{"formula": "BCl3 adsorbed on bare Co(0001)", "case": "coverage 1.19 per nm², reacted: split into BCl (on Co) and 2 × Cl (on Co), 2 B-Cl bonds opened", "xc": "vdW-DF2", "remark": "the same calculation in r2SCAN+rVV10 missed its lab check; other products may be lower", "reactive adsorption energy from the gas (negative if exothermic) [eV]": -1.72}
{"formula": "HfCl4 adsorbate on Si(111) with a complete Si–F termination layer", "case": "coverage 0.87 per nm², reacted: split into HfFCl3 (with F from the surface, on F) and Cl (on Si), 1 Hf-Cl bond opened", "xc": "rev-vdW-DF2//r²SCAN+rVV10", "remark": "not checked against measurements; an idealized termination; other products may be lower", "reactive adsorption energy from the gas (negative if exothermic) [eV]": -0.35}